Task: estimate the PBEsol result for MoNiCuAl (Pmmm) (+1% biaxial strain in the (001) plane).
Answer: cell parameter a 3.694 angstrom, lattice constant b 3.734 angstrom, unit-cell edge length c 3.750 angstrom, crystal density 7.870 g cm⁻³, average nearest-neighbor distance ⟨d_NN⟩ 2.626 angstrom and shortest Cu–neighbor distance in the first coordination shell 2.626 angstrom

Task: estimate the PBE result for Ba2ZrSi2O8 (P4bm, No. 100) ((001) plane strained biaxially by -3%).
Answer: cell parameter a 8.577 angstrom, unit-cell edge length c 5.443 angstrom, crystal density 4.562 g cm⁻³, average nearest-neighbor distance ⟨d_NN⟩ 1.826 angstrom, shortest Si–neighbor distance in the first coordination shell 1.604 angstrom and d_max from Si to its first coordination shell 1.660 angstrom

Q: What does PBEsol give for IrRhCo2 (Cm)?
A: The cell parameter a is 8.580 angstrom, the lattice constant b is 2.623 angstrom, the unit-cell edge length c is 4.400 angstrom, the crystal density is 14.11 g cm⁻³, the average nearest-neighbor distance ⟨d_NN⟩ is 2.523 angstrom and the angle between the a and c axes of the conventional cell is 100.9 °.

Q: What does PBE give for BiSbTe3 (Cc, No. 9)?
A: The cell parameter a is 11.66 angstrom, the lattice constant b is 8.193 angstrom, the unit-cell edge length c is 7.839 angstrom, the crystal density is 6.636 g cm⁻³, the average nearest-neighbor distance ⟨d_NN⟩ is 2.940 angstrom and the angle between the a and c axes of the conventional cell is 107.5 °.

Task: estimate the PBEsol result for Cd2PtZn (P4/mmm) (-2.4% biaxial strain in the (001) plane).
Answer: cell parameter a 3.402 angstrom, unit-cell edge length c 5.835 angstrom, crystal density 11.94 g cm⁻³, average nearest-neighbor distance ⟨d_NN⟩ 2.811 angstrom, shortest Pt–neighbor distance in the first coordination shell 2.809 angstrom and d_max from Pt to its first coordination shell 2.917 angstrom

Task: estimate the PBE+D3(BJ) result for ZnNSe3 (C2/m, No. 12).
Answer: cell parameter a 5.914 angstrom, lattice constant b 10.21 angstrom, unit-cell edge length c 6.812 angstrom, crystal density 5.393 g cm⁻³, average nearest-neighbor distance ⟨d_NN⟩ 2.027 angstrom and angle between the a and c axes of the conventional cell 108.7 °

Q: What does PBEsol give for a 2D slab of Hf3TiSe8?
A: The cell parameter a is 3.658 angstrom, the lattice constant b is 12.64 angstrom, the average nearest-neighbor distance ⟨d_NN⟩ is 2.608 angstrom and the z_max − z_min of the atomic positions is 3.209 angstrom.

Task: estimate the PBEsol result for ScGa3O6 (Cm, No. 8) ((001) plane strained biaxially by +2.4%).
Answer: cell parameter a 11.40 angstrom, lattice constant b 3.122 angstrom, unit-cell edge length c 6.370 angstrom, crystal density 5.359 g cm⁻³, average nearest-neighbor distance ⟨d_NN⟩ 1.914 angstrom and shortest Sc–neighbor distance in the first coordination shell 1.983 angstrom